Calculated properties

Task: estimate the LAK + Boltzmann transport with a constant relaxation time result for Ba₃Cd₂Sb₄ [C2/m] (relaxed using the r2SCAN functional, b the shortest axis and a the longest) (remark: the same calculation in r2SCAN missed its lab check on Hall coefficients for a constant mean free path; without dispersion, so weakly bound layers or chains may lie too far apart; its Fermi surface is small, so slight doping could change this greatly; so anisotropic that a polycrystal's value can lie far from the mean).
Answer: ordinary weak-field Hall coefficient at 295 K (negative if electron-like) (averaged over directions) 122 ×10⁻¹⁰ m³/C